Calculated properties

MgO (space group Fm-3m, no. 225), point defect Zn_Mg, total magnetization (μB): 1 for q = +1, 0 for q = 0; HISS (remark: such values missed their lab check); effective phonon frequency ħΩ for charge state +1 in the +1/0 configuration coordinate diagram: 54 meV; E_rel (q = 0, from the q = +1 geometry): 1.04 eV; Huang–Rhys factor S for relaxation in charge state 0 from the geometry of charge state +1: 15; effective phonon frequency ħΩ for charge state 0 in the +1/0 configuration coordinate diagram: 61 meV; emission FWHM at 0 K for electron capture in charge state +1: 0.67 eV